DFT results

- ordered ZnS₀.₅Se₀.₅ [#156]: DFT-r2SCAN mh* (harmonic average over directions) 0.378 m_0
- tantalum disulfide, ultrathin sheet, two layers, parallel, S over S: PBE+D3(BJ) E_vac − EF 6.0 eV
- Mg3Zn3SSe5 [Cm], 2 + 2 superlattice: DFT-PBE mh* (harmonic average over directions) 0.366 m_0
- BAlAs2 [P3m1]: DFT-HSE06 calculated energy gap 0.9 eV
- MoSiC₂ [#186]: MACE-MPA-0 (machine-learned potential) ΔEf 0.1 eV per atom
- Cu2TlInS4 [I-4]: PET-OMat-S (machine-learned potential) ΔEf -0.4 eV per atom
- ZnGeAsP [#24], 1 + 1 superlattice: DFT-PBEsol calculated energy gap 0.8 eV
- In2AlPSb2 [I-4m2]: DFT-PBEsol ΔEf -0.1 eV per atom
- NbWMo [Fmm2]: r²SCAN+rVV10 DOS within ~0.4 eV of EF 0.471 states/eV per atom
- MoVTeSSe2 [P3m1], 1 + 1 superlattice: DFT (LDA) (remark: doubtful: it includes the strain energy of another functional's geometry) ΔEf -0.7 eV per atom
- ordered HgS₀.₇₅Se₀.₂₅ [#38]: DFT-PBE (remark: doubtful) length of lattice vector c 12.14 Å
- ordered Al₀.₅Ga₀.₅P [#115], 4 + 4 superlattice: revPBE conduction-band effective mass 0.37 m_0
- Pb4S2SeTe [Pm]: WC calculated energy gap 0.4 eV
- lanthanum yttrium oxide [#156], 1 + 1 superlattice: DFT-PBEsol crystallographic density Dx 6.263 g cm⁻³, mean NN distance 2.308 Å, a 3.779 Å, length of lattice vector c 5.913 Å, average distance from La to its 7 nearest neighbors 2.468 Å, average distance from Y to its 7 nearest neighbors 2.411 Å
- CuAu-ordered InGaSb2 [P-4m2], 1 + 1 superlattice: optB86b-vdW (remark: doubtful) Voigt–Reuss–Hill shear modulus 21.62 GPa, polycrystalline Young's modulus (Hill) 55.63 GPa, νH 0.287, Vickers hardness (empirical model) 3.265 GPa, polycrystalline longitudinal sound velocity 3.628 km/s, isotropic aggregate VS 1.984 km/s
- MgSn₂I₃Br₃ [#157], 1 + 1 superlattice: DFT (LDA) ΔEf -1.1 eV per atom